Calculated properties

DFT (LDA) predicts that GaAlAsSb(11-20) surface (P3m1, No. 156) (d_slab = 8.3 Å) has an electron affinity (EA) of 4.22 eV.
DFT (PBE) predicts that InGaAlAs3(010) surface (Imm2, No. 44) (d_slab = 10.4 Å) has an electron affinity (EA) of 4.16 eV.
hybrid DFT (HSE06) predicts that pyrite-type magnesium ditelluride(111) surface (d_slab = 12.3 Å) has an electron affinity (EA) of 4.68 eV.
Experiment gives SnS2 (P-3m1) an electron affinity of 4.2 eV. r2SCAN+rVV10 predicts that an atomically thin sheet of 2H-tin disulfide (2 layers thick) has an electron affinity (EA) of 5.21 eV.